Computed values

zinc-blende CdS in F-43m (+4.5% shear strain between [001] and [110]) was studied in SCAN+rVV10, where its calculated VBM–CBM gap equals 1.36 eV. Experimentally, unstrained CdS (zincblende, F-43m) has a band gap of 2.53 eV (300 K, direct).
NiPtO3 in R-3 was studied in RS-DDH, where its calculated VBM–CBM gap equals 2.59 eV.